Computed values

A neutral Ga vacancy (12-fold site) in ScZnGa5 (P4/mmm) (28-atom cell, from the pure elements) was studied in SevenNet-l3i5 (machine-learned potential), where its defect formation energy equals 0.50 eV.
Within optB86b-vdW, InSb3S2Te4 (P1) (remark: doubtful: the gap is so narrow that the bands may be inverted) is found to have a mean electron mass of 0.28 m_e.
Within r2SCAN+rVV10, a neutral vacant Ir site (VIr) in scandium iridium cobalt boride ScIrCoB2 (I-4m2) (25-atom cell, from the pure elements) (remark: doubtful: it includes the strain energy of another functional's geometry) is found to have a defect formation energy of 3.53 eV.
Within DFT (r2SCAN), the intermetallic SrAu2ZnSn(100) surface (I-4m2) (11.0 Å film) is found to have a surface energy of 0.81 J/m2.
Neutral interstitial Cu (Cu(i)) in Ta2Hf3S5Se5 (P3m1) (45-atom cell) was studied in OFR2, where its density of states within about 0.4 eV of the Fermi level equals 0.367 states/eV per atom.
A neutral C interstitial in Tc2P3 (C2/m) (30-atom cell) was studied in DFT (r2SCAN), where its density of states within about 0.4 eV of the Fermi level equals 0.295 states/eV per atom.
Within optB88-vdW, intermetallic W3Co2Al3 (P-62m) is found to have a computed band gap of 0.00 eV.
the Cd3Mg2SSe4(11-20) surface (R3m) (8.4 Å film) was studied in DFT (r2SCAN), where its computed band gap equals 2.33 eV.
Within SevenNet-l3i5 (machine-learned potential), neutral interstitial C (C(i)) in intermetallic ScZr3Sn2 (P-4m2) (24-atom cell, from the pure elements) is found to have a defect formation energy of -1.06 eV.
Within OFR2, substitutional O on the S site (OS) (5-fold site) in Na2GeS3 (P2_1/c) (1 in 12) (remark: doubtful: it includes the strain energy of another functional's geometry) is found to have a substitution energy of -1.16 eV.
Within DFT (r2SCAN), a (11-20)-oriented surface of barium nickel phosphide Ba2NiP (R3m) (4.1 Å film) is found to have a density of states within about 0.2 eV of the Fermi level of 0.653 states/eV per atom.
the intermetallic Sc3Pd2Cu(10-10) surface (P-3m1) (4.0 Å film) was studied in DFT (r2SCAN), where its density of states within about 0.2 eV of the Fermi level equals 0.898 states/eV per atom.